{"formula": "InAlP2", "sg": "P-4m2", "case": "Ce on Al's site", "xc": "DFT (r2SCAN)", "cerium Bader net charge at a total defect charge of +1 [e]": 1.75, "cerium Bader net charge at a total defect charge of 0 [e]": 1.68}